r²SCAN+rVV10 predicts that the etch step CH2F2(g) → CH2F (on 1 O and 1 Zn) + F (on 1 Zn) (CH2F2 breaking its C-F bond) on pristine wurtzite ZnO(10-10) (A_cell = 1.34 nm²) (remark: charges from the smooth valence density) has a transition-state Bader charge q of the reacting zinc atom of 1.30 e, a transition-state Bader charge q of the reacting oxygen atom of -1.17 e, a transition-state Bader charge q of the reacting carbon atom of 0.86 e and a transition-state Bader charge q of the reacting fluorine atom of -0.67 e.